| compound | symmetry | case | method | volume [Å³ per atom] |
|---|---|---|---|---|
| Li2InHg | Fm-3m | at 2 GPa | r2SCAN | 17.4 |